Calculated properties

At the hybrid DFT (HSE06) level, Cu2C2N2TeS [Pm, no. 6] shows a direction-averaged hole mass mh (harmonic mean) of 0.483 m0.
According to r2SCAN+D3(BJ), HfTiZrS3Se3 [R3, no. 146] has a direction-averaged hole mass mh (harmonic mean) of 0.274 m0 and a ΔE_mix vs. R3 Hf2ZrS3Se3 and R3 Ti2ZrS3Se3 of 6.411 meV/atom.
At the DFT (LDA) level, Bi2OSF2 [Pmc21] shows a direction-averaged hole mass mh (harmonic mean) of 1.178 m0.
According to r2SCAN+D3(BJ)-ATM+SOC, Na2InGaSe4 [I-4, no. 82] has a direction-averaged hole mass mh (harmonic mean) of 0.544 m0.
According to hybrid DFT (HSE06), Mg2AlIn3Te8 [C2] has a direction-averaged hole mass mh (harmonic mean) of 0.521 m0 and a ΔE_mix vs. Ama2 MgAl2Te4 and Ama2 MgIn2Te4 of 1.058 meV/atom.
At the hybrid DFT (HSE06) level, InAlSe2 [Pnma, no. 62] shows a direction-averaged hole mass mh (harmonic mean) of 0.993 m0.
According to DFT (LDA), PbSnSSe [P21/m, no. 11] (remark: doubtful) has a direction-averaged hole mass mh (harmonic mean) of 0.119 m0.
At the DFT-PBEsol level, NaAgCd2In2S6 [Pm, no. 6] (remark: doubtful: the gap is so narrow that the bands may be inverted) shows a direction-averaged hole mass mh (harmonic mean) of 0.329 m0.
At the DFT-PBEsol level, Ag3CdHg2P3S12 [C2] (remark: doubtful) shows a direction-averaged hole mass mh (harmonic mean) of 0.708 m0.
At the EV93 level, Sr2BiSbO6 [R3, no. 146] (remark: doubtful) shows a direction-averaged hole mass mh (harmonic mean) of 4.454 m0.
At the DFT-PBEsol level, Sr3Ga2P4 [C2/c, no. 15] shows a direction-averaged hole mass mh (harmonic mean) of 0.308 m0.
At the r2SCAN+D3(BJ) level, Ga8Te5Se3 [Pm, no. 6] shows a direction-averaged hole mass mh (harmonic mean) of 0.272 m0.
According to DFT (r2SCAN), Rb4Mg2IClBr6 [C2/m, no. 12] (remark: doubtful) has a direction-averaged hole mass mh (harmonic mean) of 0.993 m0.
According to rev-vdW-DF2, a sheet of WSSe [Pmma, no. 51] (4-layer slab) has a direction-averaged hole mass mh (harmonic mean) of 0.793 m0.
At the optB88-vdW level, a sheet of LuScS2Br2 [Pmm2] (2 layers) shows a direction-averaged hole mass mh (harmonic mean) of 0.441 m0.
According to vdW-DF-C09, BaSbO3 [R-3] has a direction-averaged hole mass mh (harmonic mean) of 0.634 m0 and a frequency of the highest optical mode at Γ in the computed cell of 543.1 cm^-1.
At the r2SCAN+rVV10 level, a sheet of Hf2S3Se [Pm, no. 6] (1L) shows a direction-averaged hole mass mh (harmonic mean) of 0.244 m0.
According to DFT-PBEsol, Cs2Rb2OAt2 [I4/mmm, no. 139] (remark: doubtful) has a direction-averaged hole mass mh (harmonic mean) of 1.435 m0.
According to DFT (r2SCAN), KIrS2 [R3m, no. 160] has a direction-averaged hole mass mh (harmonic mean) of 0.997 m0.
According to DFT (r2SCAN), caesium selenite [P-3m1, no. 164] (remark: doubtful) has a direction-averaged hole mass mh (harmonic mean) of 2.757 m0.
According to rMS-RPBEl, Hg2ZnS3 [Cmc21] has a direction-averaged hole mass mh (harmonic mean) of 0.190 m0.
According to DFT (LDA), NaLiTeF6 [P312, no. 149] has a direction-averaged hole mass mh (harmonic mean) of 1.666 m0.
At the mBEEF level, Zn2InPN4 [Pmn21, no. 31] (remark: doubtful) shows a direction-averaged hole mass mh (harmonic mean) of 0.986 m0.
According to PBEsol+D3, Mg2CdSe2Te [Cmc21, no. 36] has a direction-averaged hole mass mh (harmonic mean) of 0.430 m0.